At the LDA level, YRh2AlGa in Fmm2 shows a D(E) averaged from about 0.4 eV below to about 0.4 eV above E_F of 0.491 states/eV per atom.
At the LDA level, tetragonal HfCoNiIn in I-4m2, tetragonal shows a D(E) averaged from about 0.4 eV below to about 0.4 eV above E_F of 0.853 states/eV per atom and a largest local spin magnetic moment μ_spin of 0.000 μB.
According to r2SCAN, cubic InNiBi in F-43m, cubic has a D(E) averaged from about 0.4 eV below to about 0.4 eV above E_F of 0.451 states/eV per atom and a maximum zone-centre phonon frequency ω_max of the modelled cell of 153.6 1/cm.
According to PBEsol, Y4Ti4Ga3Ge in I4mm has a D(E) averaged from about 0.4 eV below to about 0.4 eV above E_F of 1.253 states/eV per atom, a spin polarization near the Fermi level of -0.39 % and a largest local spin magnetic moment μ_spin of 0.059 μB.
According to LDA, rhombohedral Ni5AuSn6 in R-3, rhombohedral (under biaxial strain of -2.25% in the (0001) plane) has a D(E) averaged from about 0.4 eV below to about 0.4 eV above E_F of 0.483 states/eV per atom.
At the HSEsol level, trigonal Zr3Ru2NbN6 in P3m1, trigonal shows a D(E) averaged from about 0.4 eV below to about 0.4 eV above E_F of 0.172 states/eV per atom.
At the BLYP level, tetragonal Ni6Ga4AlIn in I4/mmm, tetragonal shows a D(E) averaged from about 0.4 eV below to about 0.4 eV above E_F of 0.420 states/eV per atom.
According to r2SCAN, rhombohedral NbAu3 in R-3m, rhombohedral (remark: doubtful: it relaxed to a cell whose proportions differ from the given one's by over 8%) has a D(E) averaged from about 0.4 eV below to about 0.4 eV above E_F of 1.351 states/eV per atom and a maximum zone-centre phonon frequency ω_max of the modelled cell of 155.9 1/cm.
At the r2SCAN+SOC level, orthorhombic Ta2TiMo9 in Immm, orthorhombic shows a D(E) averaged from about 0.4 eV below to about 0.4 eV above E_F of 0.562 states/eV per atom and an alloy formation enthalpy from the Fm-3m parent compounds TaMo3 and TiMo3 of -3.333 meV per atom.
At the HSE06 level, tetragonal HfScTi2P2 in P4mm, tetragonal shows a D(E) averaged from about 0.4 eV below to about 0.4 eV above E_F of 0.408 states/eV per atom, a maximum zone-centre phonon frequency ω_max of the modelled cell of 409.1 1/cm and an alloy formation enthalpy from the P4/nmm parent compounds ScTiP and HfTiP of -6.802 meV per atom.
At the LDA level, rhombohedral Ga2B5N6P in R3m, rhombohedral shows a D(E) averaged from about 0.4 eV below to about 0.4 eV above E_F of 0.044 states/eV per atom.
According to rVV10, SnPt4S3Se7 in P3m1 has a D(E) averaged from about 0.4 eV below to about 0.4 eV above E_F of 0.244 states/eV per atom, an isotropic shear modulus μ (Hill approximation) of 26.78 GPa, an aggregate Young's modulus Y (VRH) of 68.07 GPa, an elastic stiffness constant C11 of 150.8 GPa, an elastic stiffness constant C12 of 49.87 GPa and an elastic stiffness constant C13 of 30.43 GPa.